Calculated properties

Compound & Space group & System & Method & Remark & Highest zone-center phonon [cm-1] \\
\hline
CdZn3O4 & P-4m2 & - & BLYP & without LO-TO splitting & 488 \\
Pt2Si & I4/mmm & +1% uniaxial strain along [001] & MACE-MPA-0 (machine-learned potential) & without LO-TO splitting & 306 \\
Ta4Nb4NiPd3 & I4mm & - & DFT-PBEsol & without LO-TO splitting & 252 \\
La6As2SbBi3 & C2/m & at p = 3 GPa & DFT (r2SCAN) & without LO-TO splitting & 159 \\
Fe2CoSn intermetallic & F-43m & - & DFT (r2SCAN) & without LO-TO splitting & 248 \\
ordered InP0.8Sb0.2 & Imm2 & -3.6% biaxial strain in (100), no Poisson relaxation & GFN1-xTB (tight binding) & without LO-TO splitting & 394 \\
SrHgSi & P63/mmc & +1.6% uniaxial strain along [0001] & DFT-PBEsol & doubtful: the k-mesh, or the interpolation on it, may be too coarse; without LO-TO splitting & 268 \\
Ca2NiPt3 intermetallic & R-3m & - & PET-OMat-S (machine-learned potential) & without LO-TO splitting & 239 \\
MnPt & Pmma & - & DFT (r2SCAN) & not the ground state; doubtful; without LO-TO splitting & 230 \\
TiRuCoGa intermetallic & F-43m & - & DFT-PBEsol & without LO-TO splitting & 258 \\
In2BAl2Sb5 & Imm2 & - & PET-OMat-S (machine-learned potential) & without LO-TO splitting & 514 \\
CuZnScSe3 (copper zinc scandium selenide) & Cm & keeping the CuZnGaSe3 lattice & DFT (r2SCAN) & without LO-TO splitting & 319 \\